Computed values

- CuIn (No. 221): r2SCAN formation enthalpy 0.14 eV/atom